formula, symmetry, case, method, remark, result
SrAl2TiO6, "C2/c, no. 15", "(001)-oriented surface, 8.3 Å film", MACE-MPA-0 (machine-learned potential), -, surface energy γ 0.98 J m-2
K2CdAsH, "P21/m, no. 11", "point defect O_i^{0}, 30-atom cell", HSE, -, maximum host-atom displacement 0.710 Å
L12 Mn3Sb, Pm-3m, "(111) surface, 8.7 Å film", MACE-MPA-0 (machine-learned potential), -, surface energy γ 1.03 J m-2
BaPbSn2O6, "Pmm2, no. 25", "point defect Ba_i^{0}, 40-atom cell", r²SCAN, -, calculated widest band gap in the vicinity of the Fermi level 1.202 eV; calculated E_gap (HOMO-LUMO) 0.000 eV
K2C4N4IBr, "C2/m, no. 12", -, GGA-PBEsol, doubtful, hole effective mass m_h* harmonically averaged over directions 1.756 m_0
WAg, "Cmme, no. 67", -, v2-sregTM, -, "near-Fermi-level density of states (DOS, window half-width ≈ 0.2 eV) 0.487 states/eV per atom; average band velocity magnitude at E_F 5.589 10⁵ m/s"
In2Sb2S3Te3, R3m, "Br substituting for S (site 3 of 3), 1 in 12", LDA, doubtful: it includes the strain energy of another functional's geometry, energy of substitution -0.26 eV
V6AlSn, "Pm-3, no. 200", "point defect Ga_Al, 1 in 4", r²SCAN, "doubtful: the cells may be in different spin or electronic states, so their differences needn't come from the stated change", energy of substitution -0.47 eV